r2SCAN+rVV10 gives the band of the O-H stretch of OH bonded to Si (2 modes per cell) at the reacting site before the step O-H* + HfCp(NMe2)3 → O-Hf(C5H5)(NMe2)2* + HNMe2 on α-cristobalite SiO2(101) with 4.9 single silanols per nm² (1.6 nm² cell) a mean bond length ⟨r⟩ of the stretching bonds of 0.964 Å and an interatomic force constant along the bond axis, from the Cartesian Hessian of 48.9 eV/Å². HSE06 on r2SCAN geometries gives a Ga atom (bonded to 5 O; 2.73 Å from the defect) at an O vacancy (charge +2; the missing O was bonded to 3 In and 1 Ga; nearest metals In at 2.4 Å, In at 2.6 Å, Ga at 2.7 Å, In at 3.0 Å and Zn at 3.6 Å) in low-density amorphous structure of InGaZnO₄ at 4.75 grams per cubic centimetre (remark: such values missed their lab check; a learned potential made the glass; the structure isn't a minimum in HSE06; includes a lasting rearrangement of the glass) a ⁷¹Ga quadrupolar coupling constant C_Q of -21.9 MHz.